Calculated properties

gaseous CF2I2, name: difluorodiiodomethane
functional: ωB97X-D3(BJ)
Hirshfeld charge on the C atom: 0.08 e
Hirshfeld charge on each F atom: -0.07 e
Hirshfeld charge on each I atom: 0.03 e

gaseous HCOF⁺, doublet, cation of: formyl fluoride
functional: ωB97X-D3(BJ)
Hirshfeld charge on the C atom: 0.44 e
Hirshfeld charge on the O atom: 0.22 e
Hirshfeld charge on the H atom: 0.20 e
Hirshfeld charge on the F atom: 0.13 e
Hirshfeld spin population on the C atom: 0.05
Hirshfeld spin population on the O atom: 0.87

gaseous CF2I⁻, singlet, anion of: difluoroiodomethyl radical
functional: ωB97X-D3(BJ)
Hirshfeld charge on the C atom: -0.05 e
Hirshfeld charge on each F atom: -0.10 e
Hirshfeld charge on the I atom: -0.74 e

gaseous CFCl⁻, doublet, anion of: chlorofluoromethylene
functional: ωB97X-D3(BJ)
Hirshfeld charge on the C atom: -0.38 e
Hirshfeld charge on the F atom: -0.20 e
Hirshfeld charge on the Cl atom: -0.41 e
Hirshfeld spin population on the C atom: 0.81
Hirshfeld spin population on the F atom: 0.11
Hirshfeld spin population on the Cl atom: 0.08

gaseous CHF2Br⁻, doublet, in loosely held pieces, anion of: bromodifluoromethane
functional: ωB97X-D3(BJ)
Hirshfeld charge on the C atom: 0.03 e
Hirshfeld charge on the H atom: 0.04 e
Hirshfeld charge on each F atom: -0.12 e
Hirshfeld charge on the Br atom: -0.84 e
Hirshfeld spin population on the C atom: 0.71
Hirshfeld spin population on the H atom: 0.06

gaseous CH2I⁻, singlet, anion of: iodomethyl radical
functional: ωB97X-D3(BJ)
Hirshfeld charge on the C atom: -0.50 e
Hirshfeld charge on each H atom: -0.04 e
Hirshfeld charge on the I atom: -0.42 e

gaseous CH4, name: methane
functional: ωB97X-D3(BJ)
Hirshfeld charge on the C atom: -0.16 e
Hirshfeld charge on each H atom: 0.04 e

gaseous FCO, name: fluoroformyl radical
functional: ωB97X-D3(BJ)
Hirshfeld charge on the C atom: 0.21 e
Hirshfeld charge on the O atom: -0.17 e
Hirshfeld charge on the F atom: -0.04 e
Hirshfeld spin population on the C atom: 0.62
Hirshfeld spin population on the O atom: 0.21
Hirshfeld spin population on the F atom: 0.16